{"compound": "Sr3PbF8", "space_group": "I4/mmm, No. 139", "method": "DFT (r2SCAN)", "electrons per atom (filled shells, Pb 6s)": 1.9, "band centre from the valence band top (filled shells, Pb 6s) [eV]": -4.26, "electrons per atom (filled shells, Pb 6p)": 0.7, "band centre from the valence band top (filled shells, Pb 6p) [eV]": -3.27, "electrons per atom (filled shells, F 2p)": 5.7, "band centre from the valence band top (filled shells, F 2p) [eV]": -2.40}